Calculated properties

- Mg3InGaO6 [R3m]: r²SCAN highest polar longitudinal optical phonon frequency 705 1/cm
- monoclinic BaSe2 [C2/c, No. 15]: r²SCAN average electronic permittivity εel 6.60, mean static relative permittivity εs 10.8, average polar optical phonon energy ħω_po 16 meV, mean phonon energy 13 meV
- monoclinic Na2Si2O5 [P2_1/c, No. 14], at 600 kelvin: r²SCAN intragrain lattice thermal conductivity along a for a grain size of 100 nm 2.5 W/m-K, phonon thermal conductivity in the b direction inside one 100 nm grain 2.8 W/m-K, lattice thermal conductivity along the c axis within a single 100 nm grain 1.2 W/m-K
- LuYO2(O2) [Cm], at 300 K: r²SCAN lattice thermal conductivity along the a axis 18 W/m-K, κL,b 17 W/m-K, lattice thermal conductivity κl in the c direction 12 W/m-K
- orthorhombic Cu2MgSiS4 [Pmn2_1, No. 31], holes in the valence band: HSE06 + spin-orbit coupling thermoelectric power (TEP) at 600 K with doping of 1e+18 per cubic centimetre 656 μV/K, thermoelectric power (TEP) at 600 K with doping of 1e+19 per cubic centimetre 458 μV/K, thermoelectric power (TEP) at 600 K with doping of 1e+20 per cubic centimetre 270 μV/K, thermoelectric power (TEP) at 600 K with doping of 1e+21 per cubic centimetre 128 μV/K
- CaFe2O4-type CaGa2O4, free carriers (electrons): r2SCAN + spin-orbit coupling thermoelectric power (TEP) at room temperature with doping of 1e+18 per cubic centimetre -348 μV/K, thermoelectric power (TEP) at room temperature with doping of 1e+19 per cubic centimetre -164 μV/K, thermoelectric power (TEP) at room temperature with doping of 1e+20 per cubic centimetre -46 μV/K
- β-BaCu2S2, free carriers (electrons): HSE06 + spin-orbit coupling maximum power factor per unit relaxation time (PF/τ) at room temperature 5.3 ×10¹⁰ W/(m K² s), maximum power factor per unit relaxation time (PF/τ) at 600 K 15 ×10¹⁰ W/(m K² s), maximum power factor per unit relaxation time (PF/τ) at 900 K 23 ×10¹⁰ W/(m K² s)
- Bi3GaS6 [Cmc21]: r2SCAN and r2SCAN+rVV10 ε∞ 11.0, ionic contribution to the dielectric constant 52.3, index of refraction 3.32, birefringence Δn 0.088, reflectance R (hν < Eg) 0.288, electronic part of the polarisability (αel) 44.8 Å³ per formula unit